First-principles data

When Pd14SnSb in #123 is calculated with r2SCAN meta-GGA (remark: metallic, and in good metals electrons carry most of the heat), the bulk-to-shear modulus ratio is 3.94, the longitudinal sound velocity is 4.50 km s⁻¹, the sound velocity v_T (shear mode) is 1.96 km s⁻¹, the v_m is 2.21 km s⁻¹, the Θ_D is 265 K and the minimum lattice thermal conductivity is 0.75 W m-1 K-1.
When Nb2VPd in #123 is calculated with r2SCAN meta-GGA (remark: metallic, and in good metals electrons carry most of the heat), the bulk-to-shear modulus ratio is 6.60, the longitudinal sound velocity is 5.07 km s⁻¹, the sound velocity v_T (shear mode) is 1.80 km s⁻¹, the v_m is 2.05 km s⁻¹, the Θ_D is 241 K and the minimum lattice thermal conductivity is 0.76 W m-1 K-1.
We ran r2SCAN meta-GGA on strontium fluoroberyllate (SrBeF4) in #14 and found that its bulk-to-shear modulus ratio is 2.21, its longitudinal sound velocity is 4.97 km s⁻¹, its sound velocity v_T (shear mode) is 2.64 km s⁻¹, its v_m is 2.95 km s⁻¹, its Θ_D is 380 K and its minimum lattice thermal conductivity is 1.1 W m-1 K-1.
We ran r2SCAN+U on Mg14CoFeO16 in #123 and found that its bulk-to-shear modulus ratio is 1.38, its longitudinal sound velocity is 9.19 km s⁻¹, its sound velocity v_T (shear mode) is 5.58 km s⁻¹, its v_m is 6.16 km s⁻¹, its Θ_D is 870 K and its minimum lattice thermal conductivity is 2.5 W m-1 K-1.
We ran r2SCAN meta-GGA on Mg3Ga2S6 in #146 and found that its bulk-to-shear modulus ratio is 2.06, its longitudinal sound velocity is 5.13 km s⁻¹, its sound velocity v_T (shear mode) is 2.79 km s⁻¹, its v_m is 3.11 km s⁻¹, its Θ_D is 325 K and its minimum lattice thermal conductivity is 0.73 W m-1 K-1.
We ran r2SCAN meta-GGA on Ca2MgPt2Al3 in #8 (remark: metallic, and in good metals electrons carry most of the heat) and found that its bulk-to-shear modulus ratio is 1.69, its longitudinal sound velocity is 4.38 km s⁻¹, its sound velocity v_T (shear mode) is 2.52 km s⁻¹, its v_m is 2.80 km s⁻¹, its Θ_D is 304 K and its minimum lattice thermal conductivity is 0.70 W m-1 K-1.
We ran r2SCAN meta-GGA on VFe2Pd6 in #69 (remark: metallic, and in good metals electrons carry most of the heat) and found that its bulk-to-shear modulus ratio is 2.82, its longitudinal sound velocity is 4.93 km s⁻¹, its sound velocity v_T (shear mode) is 2.42 km s⁻¹, its v_m is 2.72 km s⁻¹, its Θ_D is 334 K and its minimum lattice thermal conductivity is 0.92 W m-1 K-1.
When NdRuSi3 in I4mm is calculated with r2SCAN meta-GGA (remark: metallic, and in good metals electrons carry most of the heat), the bulk-to-shear modulus ratio is 1.92, the longitudinal sound velocity is 5.86 km s⁻¹, the sound velocity v_T (shear mode) is 3.25 km s⁻¹, the v_m is 3.62 km s⁻¹, the Θ_D is 414 K and the minimum lattice thermal conductivity is 1.0 W m-1 K-1.